[DFT-PBE] Zn2CdGa2GeO8 (Cm, no. 8), -0.5% axial strain in the [010] direction (remark: doubtful): hole mass (harmonic mean over directions) = 2.331 m_e
[DFT-PBE] scandium lead tantalum oxide ScPb2TaO6 (Pmm2, no. 25): formation energy = -2.4 eV per atom
[WC] Co-Pt compound CoPt (Pm-3m, no. 221): density of states within about 0.2 eV of the Fermi level = 1.686 states/eV per atom, mean Fermi velocity = 2.420 10⁵ m/s, spin polarisation near the Fermi level = -85.35 %, largest spin moment on one atom = 1.931 μB [expt.: CoPt (CuAuI type, P4/mmm): ordered moment = 1.6 μB (for Co, atomically ordered)]
[DFT-PBE] Co-Cu-Al compound CoCu2Al3 (Fmm2, no. 42), 2.5 GPa: volume = 13 Å³ per atom
[DFT-PBE] ordered Hf0.5Ti0.5N (Pmmn, no. 59) (remark: doubtful): density of states at the Fermi level = 0.364 states/eV per atom
[DFT (r2SCAN)] ZrMoCSi (R3m): density of states within about 0.2 eV of the Fermi level = 0.299 states/eV per atom, mean Fermi velocity = 2.996 10⁵ m/s
[DFT-PBE] HgSiSb2 (P4/mmm): computed band gap = 0.0 eV
[DFT (LDA)] CuCrNI (R3m, no. 160) (remark: not the ground state): computed band gap = 0.0 eV
[DFT-PBEsol] SnGe (F-43m) (remark: doubtful): density of states within about 0.2 eV of the Fermi level = 0.045 states/eV per atom
[ADP (force field)] hcp Ni (P63/mmc), -0.8% biaxial strain in the (11-20) plane: energy relative to the unstrained cell = 1.194 meV/atom, mean in-plane stress, positive in tension = -2.170 GPa
[revPBE] ZrV3Si2Ge2 (Pm, no. 6), in the ZrTi3Si2Ge2 lattice: density of states within about 0.2 eV of the Fermi level = 0.964 states/eV per atom, spin polarisation near the Fermi level = 35.64 %, largest spin moment on one atom = 1.425 μB
[MACE-MPA-0 (machine-learned potential)] Dy-Zn-Tl compound DyZnTl (P63/mmc, no. 194): volume = 23 Å³ per atom
[DFT-PBE] ordered Sn0.75Si0.25O2 (R-3, no. 148), +3% axial strain in the [11-20] direction: computed smallest direct gap = 0.871 eV
[DFT-PBE] Co-Pt-Ni-V compound CoPt2NiV4 (Pm, no. 6): density = 11.09 g/cm³, mean distance to the nearest neighbour = 2.566 Å, lattice constant a = 4.652 Å, lattice constant b = 4.257 Å, lattice constant c = 5.379 Å, β of the conventional cell = 90.42 °
[DFT-PBE] ordered Al0.25In0.75Bi (P-43m, no. 215): volume = 38 Å³ per atom
[DFT-PBEsol] Cu-Al compound Cu3Al5 (Pm, no. 6), uniaxially strained by +2% along [100], zero transverse strain: density of states within about 0.2 eV of the Fermi level = 0.316 states/eV per atom